According to rev-vdW-DF2, BH2N(C(CH3)(NCH3))(CH3)(ad) on the nickel (111) crystal face has an internal C-C bond length of the adsorbate of 1.50 Å. According to rev-vdW-DF2, adsorbed RuO(Me-amd) on ruthenium (0001) (Me-amd: N,N'-dimethylacetamidinate) has an internal C-C bond length of the adsorbate of 1.51 Å and an adsorbate Ru–O bond length of 1.86 Å. According to rev-vdW-DF2, Al(Me-amd)I adsorbed on Al/Ni-terminated NiAl(110) (Me-amd: N,N'-dimethylacetamidinate) has an internal C-C bond length of the adsorbate of 1.49 Å and an adsorbate Al–I bond length of 2.57 Å. At the rev-vdW-DF2 level, CH3CH2CH3 adsorbed on the Co/Si termination of CoSi(100) shows an internal C-C bond length of the adsorbate of 1.52 Å. According to rev-vdW-DF2, CH3CH2CH3 adsorbate on Si-terminated RhSi(011) with the MnP structure (lattice axes b < a < c) has an internal C-C bond length of the adsorbate of 1.52 Å. At the rev-vdW-DF2 level, CH3CH2CH3/Mo5Si3(110) (Si-terminated) shows an internal C-C bond length of the adsorbate of 1.53 Å. According to rev-vdW-DF2, CH3CH2CH3 adsorbate on Ni-terminated δ-Ni2Si(100) (lattice axes b < a < c) has an internal C-C bond length of the adsorbate of 1.52 Å. At the rev-vdW-DF2 level, Ti(C2H5)F3/Al3Ti(110) (Al-terminated) shows an internal C-C bond length of the adsorbate of 1.54 Å and a largest Ti-F bond length inside the adsorbate of 2.02 Å. At the rev-vdW-DF2 level, Al(C2H5)Br adsorbed on Al-terminated γ-TiAl(110) shows an internal C-C bond length of the adsorbate of 1.54 Å. At the rev-vdW-DF2 level, Sc(Me-amd) adsorbed on Sc/Si-terminated ScSi(010) (axes c < a < b) (Me-amd: N,N'-dimethylacetamidinate) (remark: the program warned about an electronic state) shows an internal C-C bond length of the adsorbate of 1.50 Å. According to rev-vdW-DF2, Al(Me-amd)(CH3) adsorbed on Al-terminated θ-CuAl2(001) precovered with 8.2 N per nm² (1.46 nm² cell, Me-amd: N,N'-dimethylacetamidinate) (remark: the surface itself rearranges; the search may have missed a lower arrangement of the layer; may include a further rebuilding of the surface) has an internal C-C bond length of the adsorbate of 1.54 Å. At the rev-vdW-DF2 level, Sc(C2H5)Cl2 adsorbed on the Al/Sc termination of Al3Sc(111) shows an internal C-C bond length of the adsorbate of 1.53 Å and a largest Sc-Cl bond length inside the adsorbate of 2.56 Å. According to rev-vdW-DF2, SiCl3OCH(CH3)2 adsorbed on Si-terminated C49-TiSi2(021) (axes a < c < b) has an internal C-C bond length of the adsorbate of 1.52 Å, an adsorbate C–O bond length of 1.47 Å, an adsorbate O–Si bond length of 1.61 Å and a largest Si-Cl bond length inside the adsorbate of 2.06 Å. At the rev-vdW-DF2 level, CH3CH2CH3 adsorbed on the (010) surface of NiSi with mixed Ni/Si termination (lattice parameters b < a < c) shows an internal C-C bond length of the adsorbate of 1.52 Å. At the rev-vdW-DF2 level, CH3CH2CH3* on mixed Ru/Si-terminated RuSi(110) (CsCl structure) shows an internal C-C bond length of the adsorbate of 1.52 Å. According to rev-vdW-DF2, W(C2H4)Cl4 adsorbed on W(110) (remark: some starts fell apart, so it may be short-lived) has an internal C-C bond length of the adsorbate of 1.52 Å, an adsorbate C–H bond length of 1.15 Å and a largest W-Cl bond length inside the adsorbate of 2.67 Å.